We ran r2SCAN on O vacancy with added S near the amorphous HfO2/amorphous InGa3Zn2O8 interface (in the amorphous HfO2, 0.2 Å away from interface 1) (remark: one site in one model; one charge is only metastable; the glass itself may hold the carrier; the passivant doesn't stay bonded at the defect; includes a wider rearrangement of the stack; an unsure charge correction; the same calculation in HSE06 missed its lab check) and found that its transition level above valence band of amorphous InGa3Zn2O8 (+6/+5) is 2.12 eV.

When C substituting for O, with H added, near the a-Al2O3/a-InGa3Zn2O8 interface (in the amorphous InGa3Zn2O8, 1.0 Å away from interface 1) is calculated with r2SCAN (remark: one site in one model; one charge is only metastable; the passivant doesn't stay bonded at the defect; includes a wider rearrangement of the stack; an unsure charge correction; its depth differs with its charge; the same calculation in HSE06 missed its lab check), the transition level above valence band of amorphous InGa3Zn2O8 (+7/+6) is 3.63 eV.